First-principles data

r2SCAN+rVV10 predicts that S2O5F2 [P-421c] has a lattice energy of 62.4 kJ/mol.